DFT results

compound  system  functional  remark  initial-state O 1s core-level shift (CLS) from the mean O binding energy in the defect-free film [eV]  change in the atom's initial-state O 1s binding energy on introducing the defect [eV]
amorphous InGaZnO4 of low density (5.53 g/cm³)  O atom (bonded to 1 In, 1 Ga and 1 Zn; 3.12 Å from the defect) at interstitial H (charge -1; as H on metal; nearest metals In at 1.9 Å, In at 2.3 Å, Ga at 3.2 Å, In at 3.2 Å and In at 3.3 Å)  r2SCAN  not checked against measurements; a learned potential made the glass; usually not the lowest form at this charge; without the cell's charged background, about 0.2 eV higher per unit of positive charge; with the core hole its sign may differ  -0.21  -0.10